monolayer α-In2Se3-type In2S2Se whose planes run S, In, Se, In, S from the bottom, uniform ferroelectric switching at fixed lattice constants, starting fourfold metal down, sixfold metal up, s = path length over every atom | r2SCAN+rVV10 (remark: not checked against measurements) | height of the middle anion above the metals' mean at s = 0.3 Å: 0.38 Å | height of the middle anion above the metals' mean at s = 0.61 Å: 0.36 Å | height of the middle anion above the metals' mean at s = 0.97 Å: 0.31 Å | height of the middle anion above the metals' mean at s = 1.24 Å: 0.26 Å | height of the middle anion above the metals' mean at s = 1.56 Å: 0.20 Å | height of the middle anion above the metals' mean at s = 1.88 Å: 0.12 Å